Calculated properties

Crystal, System, Functional, Result
gaseous CClBr3, name: tribromochloromethane, ωB97X-D3(BJ), Hirshfeld charge on the C atom -0.01 e; Hirshfeld charge on the Cl atom -0.01 e; Hirshfeld charge on each Br atom 0.01 e
gaseous CF2ClBr, name: bromochlorodifluoromethane, ωB97X-D3(BJ), Hirshfeld charge on the C atom 0.15 e; Hirshfeld charge on each F atom -0.07 e; Hirshfeld charge on the Cl atom -0.01 e; Hirshfeld charge on the Br atom 0.00 e
gaseous CCl2I, name: dichloroiodomethyl radical, ωB97X-D3(BJ), Hirshfeld charge on the C atom -0.08 e; Hirshfeld charge on each Cl atom 0.01 e; Hirshfeld charge on the I atom 0.06 e; Hirshfeld spin population on the C atom 0.60; Hirshfeld spin population on each Cl atom 0.14; Hirshfeld spin population on the I atom 0.12
gaseous CHClBr2⁻, "doublet, in loosely held pieces, anion of: dibromochloromethane", ωB97X-D3(BJ), Hirshfeld charge on the C atom -0.11 e; Hirshfeld charge on the H atom 0.04 e; Hirshfeld charge on the Cl atom -0.05 e; least positive Hirshfeld charge on one Br atom -0.82 e; most positive Hirshfeld charge on one Br atom -0.05 e; Hirshfeld spin population on the C atom 0.67